HSE06 on r²SCAN+rVV10 geometries predicts that substitutional Cd on the Al site at the 180° domain wall lying in the (11-20) plane of wurtzite AlN (armchair inversion domain boundary, charge state -1, one defect per 107 Å² of wall area) (remark: not checked against measurements; uncorrected for its images' field, which can attract the wall) has a defect–domain-wall binding energy (positive = attractive) of 0.030 eV and an abs(ΔE) between the two domains of 0.000 eV.

r²SCAN on r²SCAN+rVV10 geometries predicts that Gd in place of Hf paired with a vacancy of O at the 180° domain wall on (100) in polar orthorhombic (Pca21) HfO2 (with the tetragonal pattern reversed and the polar layers in register, charge +1, defect at (0, 0, 0) and (0.25, -0.25, 0.25) of the non-polar parent's cell, 3-fold O site, one defect per 51 Å² of wall) (remark: not checked against measurements; the wall slides freely from some places; uncorrected for its images' field, which can attract the wall) has a defect–domain-wall binding energy (positive = attractive) of 1.432 eV.

PBEsol on r²SCAN+rVV10 geometries gives the Fe-for-Ti substitution complexed with V_O at a tetragonal BaTiO3 180° DW (wall plane (100)) (a = a(SrTiO3), b = b(SrTiO3), q = +1, (0.5, 0.5, 0.5) + (0.5, 0, 0.5) in non-polar parent-cell units, 65 Å² of wall per defect) (remark: not checked against measurements; uncorrected for its images' field, which can attract the wall) a defect–domain-wall binding energy (positive = attractive) of 0.006 eV and an abs(ΔE) between the two domains of 0.000 eV.

r²SCAN+rVV10 predicts that substitutional tantalum at the Hf site in the 180° polarization domain wall lying on (100) in Pca2_1 HfO2 (reversed tetragonal distortion with in-register polar layers, q = +1, site (0, 0, 0) of the nonpolar parent cell, 51 Å² of wall per defect) (remark: not checked against measurements; uncorrected for its images' field, which can attract the wall) has a defect–domain-wall binding energy (positive = attractive) of 0.073 eV and an abs(ΔE) between the two domains of 0.002 eV.

LDA on r²SCAN+rVV10 geometries gives the Mg-for-Ti substitution complexed with V_O at a tetragonal BaTiO3 180° DW (wall plane (100)) (a = a(SrTiO3), b = b(SrTiO3), q = 0, (0.5, 0.5, 0.5) + (0.5, 0.5, 0) in non-polar parent-cell units, 65 Å² of wall per defect) (remark: not checked against measurements; the defect partly reverses its neighbours) a defect–domain-wall binding energy (positive = attractive) of 0.023 eV and an abs(ΔE) between the two domains of 0.045 eV.

HSE06 on r²SCAN+rVV10 geometries gives Y in place of Hf paired with a vacancy of O at the 180° domain wall on (110) in polar orthorhombic (Pca21) Hf0.5Zr0.5O2 (with the tetragonal pattern reversed and the polar layers in register, cations ordered in planes that alternate along c, charge +1, defect at (0, 0, 0) and (0.25, -0.25, 0.25) of the non-polar parent's cell, 3-fold O site, one defect per 74 Å² of wall) (remark: not checked against measurements; uncorrected for its images' field, which can attract the wall) a defect–domain-wall binding energy (positive = attractive) of 1.094 eV and an abs(ΔE) between the two domains of 0.000 eV.

r²SCAN+rVV10 gives an O vacancy at the 180° domain wall on (010) in polar orthorhombic (Pca2₁) HfO2 (with the tetragonal pattern kept and the polar layers in register, at +1% biaxial strain across the polar axis, charge +2, defect at (0.25, 0.75, 0.25) of the non-polar parent's cell, 3-fold O site, one defect per 53 Å² of wall) (remark: not checked against measurements; the wall slides freely from some places; the wall is held partway through a step, so it depends on the defects' spacing; uncorrected for its images' field, which can attract the wall) a defect–domain-wall binding energy (positive = attractive) of 0.572 eV.

PBEsol on r²SCAN+rVV10 geometries gives substitutional Cd on the Zn site at the 180° domain wall lying in the (21-30) plane of wurtzite ZnO (array of kinks spaced 2.5 cells apart on an IDB*, wall moves as the kinks move, defect of charge 0, wall area 89 Å²/defect) (remark: not checked against measurements) a defect–domain-wall binding energy (positive = attractive) of 0.027 eV and an abs(ΔE) between the two domains of 0.000 eV.